Computed values

SrLa2In [Fm-3m, #225]
functional: PBE+D3(BJ)+SOC
remark: doubtful: it includes the strain energy of another functional's geometry
enthalpy of mixing ΔH_mix from the Fm-3m end members Sr3In and La3In: 35.67 meV/atom

Ca2CuO3 (001) surface [Immm, #71], film thickness 12.0 Å
functional: r2SCAN+D3(BJ)
remark: doubtful
electronic density of states near the Fermi level (within about 0.2 eV): 0.110 states/eV per atom

ordered ZnS0.5Se0.5 (11-20) surface [R3m, #160], film thickness 7.8 Å
functional: HSE06@PBE
VBM depth below vacuum: 6.60 eV

Ca2PdCd (010) surface [Amm2, #38], film thickness 8.3 Å
functional: DFT-PBE
work function Φ: 2.81 eV

ordered Hf0.5Ti0.5Si2 (110) surface [F222, #22], film thickness 6.3 Å
functional: DFT-PBEsol
electronic density of states near the Fermi level (within about 0.2 eV): 0.534 states/eV per atom

ZnTe, (10-10) film, ~7 Å thick, outermost Te replaced by S
functional: DFT-PBEsol
theoretical smallest valence-to-conduction band gap at the same k-point: 1.780 eV

CeNi2As2 [I4/mmm], (100) surface, 4.0 Å film
functional: DFT-PBEsol
spin polarisation in the vicinity of the Fermi level: 64.18 %

MgZnO2 [Cm], Mn substituting for Mg (site 1 of 2), 1 in 9
functional: DFT (r2SCAN)
net spin magnetic moment per cell: 5 μ_B
largest on-site spin moment: 4.429 μ_B